Ca2NiGa3Al4 [P-4m2] was studied in DFT-PBEsol (remark: without LO-TO splitting), where its highest zone-center phonon equals 344 cm-1.
Ba2HfFeO6 [Fm-3m] was studied in DFT-PBEsol, where its volume equals 12.6 Å³/atom.